compound	symmetry	system	theory	result
GaSb(110)	-	8.8 Å film	DFT (PBE)	average nearest-neighbour interatomic distance 2.676 Å; film thickness measured between the outermost atomic centers 7.162 Å; shortest nearest-neighbor distance 2.664 Å
D019 Mg3Sn(0001)	-	10.3 Å film	r2SCAN meta-GGA	average nearest-neighbour interatomic distance 3.101 Å; film thickness measured between the outermost atomic centers 7.797 Å; shortest nearest-neighbor distance 3.095 Å
Mg2Pt3O8(0001)	R-3m, #166	4.8 Å film	DFT (PBEsol)	average nearest-neighbour interatomic distance 1.942 Å; film thickness measured between the outermost atomic centers 2.965 Å; shortest nearest-neighbor distance 1.900 Å
SrMgSeTe(11-20)	R3m, #160	4.3 Å film	DFT (PBE)	average nearest-neighbour interatomic distance 2.710 Å; film thickness measured between the outermost atomic centers 2.798 Å; shortest nearest-neighbor distance 2.552 Å
3R-TaS2	R3m, #160	isolated sheet, 2 layers	PBE+D3(BJ)	average nearest-neighbour interatomic distance 2.469 Å; distance between the outermost atomic planes 9.117 Å; average layer spacing d_avg 5.979 Å
Ga2SbBi(110)	I-42d, #122	6.7 Å film	DFT (PBE)	average nearest-neighbour interatomic distance 2.711 Å; film thickness measured between the outermost atomic centers 5.085 Å; shortest nearest-neighbor distance 2.684 Å
ScInN2	P4/mmm	(110) surface, 4.5 Å film	DFT-LDA	average nearest-neighbour interatomic distance 2.167 Å; film thickness measured between the outermost atomic centers 2.352 Å; shortest nearest-neighbor distance 2.074 Å
Cs2KRbS6	Cm	(010) surface, 15.3 Å film	DFT (PBEsol)	average nearest-neighbour interatomic distance 2.548 Å; film thickness measured between the outermost atomic centers 14.59 Å; shortest nearest-neighbor distance 2.057 Å
hexagonal close-packed Rh(0001)	-	10.8 Å film	DFT (PBEsol)	average nearest-neighbour interatomic distance 2.648 Å; film thickness measured between the outermost atomic centers 8.602 Å; shortest nearest-neighbor distance 2.643 Å
alpha-WB(110)	I41/amd, #141	6.7 Å film	DFT (PBE)	average nearest-neighbour interatomic distance 2.017 Å; film thickness measured between the outermost atomic centers 5.417 Å; shortest nearest-neighbor distance 1.784 Å
Si2CGe(100)	Pmn21, #31	8.2 Å film	DFT (PBEsol)	average nearest-neighbour interatomic distance 1.997 Å; film thickness measured between the outermost atomic centers 8.087 Å; shortest nearest-neighbor distance 1.787 Å
Ga2PAs(110)	Pmc21, #26	10.3 Å film	DFT (PBE)	average nearest-neighbour interatomic distance 2.376 Å; film thickness measured between the outermost atomic centers 8.662 Å; shortest nearest-neighbor distance 2.279 Å
Sr2HfRuO6	I4/m	(100) surface, 11.4 Å film	DFT (PBE)	average nearest-neighbour interatomic distance 2.087 Å; film thickness measured between the outermost atomic centers 10.69 Å; shortest nearest-neighbor distance 1.826 Å
WMo3N4(11-20)	P-6m2, #187	5.7 Å film	DFT (PBEsol)	average nearest-neighbour interatomic distance 2.065 Å; film thickness measured between the outermost atomic centers 4.079 Å; shortest nearest-neighbor distance 2.041 Å
SrSi	-	(100) film, about 9 Å thick, with Ca for the outermost Sr	DFT-LDA	average nearest-neighbour interatomic distance 2.746 Å; distance between the outermost atomic planes 6.787 Å; distance from a substituted site to the nearest host atom in the film 2.997 Å
Ni2MnGa(100)	I4/mmm, #139	7.5 Å film	DFT (PBEsol)	average nearest-neighbour interatomic distance 2.443 Å; film thickness measured between the outermost atomic centers 5.791 Å; shortest nearest-neighbor distance 2.368 Å